Computed values

Cu3HoO8Pb2Sr2 in P4/mmm, No. 123
functional: r²SCAN shifted to the HSE06 gap
static refractive index n(0): 2.44
ε∞: 5.96
589 nm refractive index: 2.71
birefringence in the long-wavelength limit: 0.181
birefringence (λ = 589 nm): 0.315
direct absorption onset at α = 1 μm⁻¹: 2.26 eV